DFT results

1. amorphous InGaZnO4, In atom (bonded to 5 O at 2.06 to 2.34 Å), pristine, quenched model 5: r2SCAN with semicore states (remark: such values missed their lab check, which had only other elements; a learned potential made the glass) quadrupole coupling C_Q of ¹¹⁵In 226 MHz